DFT results

| Formula | Symmetry | Theory | ΔHf [eV/atom] |
|---|---|---|---|
| Ba3MoN4 | Pbca | r2SCAN meta-GGA | -1.08 |
| Ag1 Ba3 Pu1 S6 | R-3c | r2SCAN+rVV10 | -1.85 |
| Ca2 Pd1 Rh3 Sb4 | P-4m2 | r2SCAN meta-GGA | -0.74 |
| MgMn2Te4 | Fd-3m | r2SCAN+rVV10 | -0.56 |
| Li3 Pa1 S6 Sc2 | C2/m | r2SCAN meta-GGA | -1.89 |
| Cu4 Ge2 Zr1 | P42/mnm | r2SCAN meta-GGA | -0.28 |
| Al2 Na7 Sb5 | P21/m | r2SCAN+rVV10 | -0.51 |
| Br6 Cu2 Pd1 Rb2 | C2/m | r2SCAN+rVV10 | -0.97 |
| CsLiHg2Cl6 | R-3 | r2SCAN+rVV10 | -1.38 |
| Cl9 Cr2 Rb3 Sr1 | P-3m1 | r2SCAN+U+rVV10 | -1.99 |
| C2 Hf1 Zr2 | C2/c | r2SCAN meta-GGA | -0.85 |
| Co2 Rh1 Sc5 | I4/mcm | r2SCAN meta-GGA | -0.38 |